With PET-OMat-S+D3(BJ) (machine-learned potential), we obtain for Te substituting for I in wurtzite CuI (space group P63mc) (1 in 18) a ΔE_sub of 0.8 eV.
Calculations on Te at the Sb position (next to 1 Al and 3 In) in ordered In0.4Al0.6Sb0.4As0.6 (space group Cm) (1 out of 6) with GGA-PBEsol (remark: doubtful) yield a ΔE_sub of 0.0 eV.